First-principles data

| crystal | symmetry | theory | result |
|---|---|---|---|
| CsFNpSe$_{2}$ | P2$_{1}$/m | r2SCAN+rVV10 | electrons per atom (filled shells, Se 4p) 4.6; band centre from the valence band top (filled shells, Se 4p) -1.60 eV; electrons per atom (filled shells, F 2p) 5.5; band centre from the valence band top (filled shells, F 2p) -5.09 eV |
| AlMoV$_{4}$ | P4/mmm | DFT (r2SCAN) | reflectance (450 nm) 52 %; reflectance (550 nm) 58 %; reflectance (633 nm) 62 %; reflectance (650 nm) 63 % |